tetragonal PdRb2H4 (space group I4/mmm, no. 139), substitutional Cs impurity at the Rb site (Cs(Rb)), on 1 of 8 sublattice sites
functional: r2SCAN
lattice constant a: 6.113 Å
lattice parameter c: 8.144 Å
⟨dNN⟩ (dopant site, 8-fold coordination): 3.109 Å
relative change in volume per atom: 2.137 %

monoclinic AlCu2S3 (space group Cc, no. 9), substitutional Si impurity at the Al site (Si(Al)), on 1 of 6 sublattice sites
functional: HSE06
average DOS within approximately ±0.4 eV of the Fermi level: 0.363 states/eV per atom

orthorhombic Pd3Ru3Ta2 (space group Pmmm, no. 47), substitutional In impurity at the Pd site (In(Pd)) (next to 2 Pd, 6 Ru and 4 Ta), on 1 of 12 sublattice sites
functional: HSE06
average DOS within approximately ±0.4 eV of the Fermi level: 0.458 states/eV per atom

InAlPAs (space group Pmm2)
functional: PBEsol
formation energy per atom: -0.33 eV atom⁻¹